First-principles data

- In2SeS (space group R3m, no. 160), atomically thin sheet, thickness 1 layer: HSE06@PBE computed smallest direct gap 2.533 eV
- diniobium carbide (space group P-3m1, no. 164), (11-20) facet, t_film = 6.3 Å: DFT-PBE density of states within about 0.2 eV of the Fermi level 0.876 states/eV per atom